Cs2Cd2Te3 in #15 | r2SCAN+rVV10 | energy of formation: -0.9 eV/atom
Na2BaTe in #139 | r2SCAN+rVV10 | energy of formation: -1.0 eV/atom
Ba2NiTeO6 in #12 | r2SCAN+U | energy of formation: -2.2 eV/atom
Sr2BiF2 in #139 | r2SCAN+rVV10 | energy of formation: -3.0 eV/atom
B-niobium pentoxide in #15 | r2SCAN+rVV10 | energy of formation: -2.9 eV/atom; vs observed: Nb2O5 (phase not stated): formation enthalpy -1901.6 kJ/mol (298 K)
LaY(BH4)6 in #202 | DFT (r2SCAN) | energy of formation: -0.3 eV/atom
kusachiite (copper bismuth oxide) | r2SCAN+U | energy of formation: -1.2 eV/atom
chalcopyrite copper aluminum ditelluride | HSE06+D3 | energy of formation: -0.4 eV/atom
BaReOs3Si4 in Cm | BEEF-vdW | energy of formation: -0.3 eV/atom
Hf8S in #189 | DFT (PBEsol) | energy of formation: -0.3 eV/atom
Ba2WO5 in #62 | DFT (r2SCAN) | energy of formation: -3.0 eV/atom
yttrium oxytungstate in #13 | hybrid DFT (HSE06) | energy of formation: -3.1 eV/atom; vs observed: formation enthalpy -2929 kJ/mol
rutile niobium dioxide | DFT (r2SCAN) | energy of formation: -2.7 eV/atom; vs observed: formation enthalpy -797 kJ/mol (rutile type)
NaCoGeO4 in P2/m | DFT (r2SCAN) | energy of formation: -1.7 eV/atom
Sr5Mg4NiMn6Pt4O30 in #12 | DFT (r2SCAN) | energy of formation: -2.1 eV/atom
AgSbTe3 in #166 | r2SCAN+rVV10 | energy of formation: 0.0 eV/atom